DFT results

Formula & Space group & Method & Remark & ΔH$_{f}$ [eV atom⁻¹] \\
\hline
Co4AlInGaGe & Pmm2 & r²SCAN & - & -0.08 \\
La3LuS4TeSe & P1 & GGA-PBEsol & - & -1.96 \\
tetragonal BaPdZnAs$_{2}$ & I$\bar{4}$m2 & rSCAN & - & -0.75 \\
tetragonal Cd$_{2}$SPo & I$\bar{4}$2d & HSE & - & -0.57 \\
RbLaTl2Br6 & R3 & GGA-PBEsol & - & -1.59 \\
PbGa2Te4 & Cccm & PET-OMat-S (machine-learned potential) & - & -0.34 \\
MgHfCuZn & F-43m & optPBE-vdW & - & -0.17 \\
monoclinic Rb$_{2}$TiF$_{4}$Cl$_{2}$ & C2/m & r2SCAN+D3(BJ)-ATM & - & -3.07 \\
Cu2AuZn3 & P4/mmm & DFT-LDA & - & -0.13 \\
cubic LiVOsSi & F$\bar{4}$3m & RPA@r2SCAN & - & -0.43 \\
MgScRuCu & F-43m & BEEF-vdW & - & -0.26 \\
tetragonal Y$_{3}$Au$_{2}$In & P4/mmm & HSE & - & -0.82 \\
MgZn3Ge4O12 & C2 & GGA-PBEsol & - & -1.75 \\
tetragonal LiCu$_{2}$AsS$_{4}$ & I$\bar{4}$2m & r²SCAN & - & -0.53 \\
BeCuGaSe3 & Cm & r²SCAN & - & -0.67 \\
monoclinic MgRuSn$_{2}$O$_{6}$ & C2/m & r²SCAN & doubtful: it relaxed to a cell whose proportions differ from the given one's by over 8% & -1.59 \\